Calculated properties

According to HSE06 with spin-orbit coupling, Ga3Mo2S7 [P-6] has a HSE06 band gap including spin-orbit coupling of 1.95 eV, a VBM spin splitting (HSE06) of 0.000 meV, a HSE06 linear spin-splitting constant α_VBM of 0.00 eV Å, a proportion of Rashba-type spin texture at the VB edge calculated with HSE06 of 0.00 %, a CBM spin splitting (HSE06) of 17 meV and a HSE06 VBM valley splitting of 0.000 meV.

According to HSE06 with spin-orbit coupling, K6Na3Al3Sb2As4 [Ibam] has a HSE06 band gap including spin-orbit coupling of 1.72 eV, a VBM spin splitting (HSE06) of 0.000 meV, a HSE06 linear spin-splitting constant α_VBM of 0.00 eV Å, a proportion of Rashba-type spin texture at the VB edge calculated with HSE06 of 0.00 %, a CBM spin splitting (HSE06) of 0.000 meV and a linear spin-splitting coefficient at the conduction band minimum (HSE06) of 0.00 eV Å.